Si<sub>4</sub>TaTi (space group Amm2) was studied in PET-OMAD-S (machine-learned potential), where its formation enthalpy equals -0.55 eV/atom.
Within revPBE+D3(BJ), BiLi<sub>6</sub>O<sub>6</sub>Rb (space group R-3m) (remark: doubtful: it includes the strain energy of another functional's geometry) is found to have a formation enthalpy of -1.76 eV/atom.
Within PBE, As<sub>3</sub>B<sub>4</sub>Sb (space group P-43m) is found to have a V/N of 15.0 Å³/atom.
lonsdaleite Ge (+1% uniaxial strain along [11-20]) was studied in PBE, where its min. optical phonon freq. at Γ (imag. as negative) equals 51.90 cm^-1.
A sheet of YOBr (on the lattice of SbOBr) was studied in PBEsol, where its theoretical direct band gap equals 4.676 eV.
BiGeSbSe<sub>4</sub> (space group I-4m2) was studied in PBEsol, where its V/N equals 26.3 Å³/atom.
MoPt<sub>5</sub> (space group Cm) (+1% biaxial strain in the (001) plane) was studied in AM05, where its DOS within ~0.2 eV of E<sub>F</sub> equals 0.961 states/eV per atom.
Within LDA, CPZr<sub>2</sub> (space group P4/mmm) is found to have a θ<sub>D</sub> from elastic constants of 602.8 K.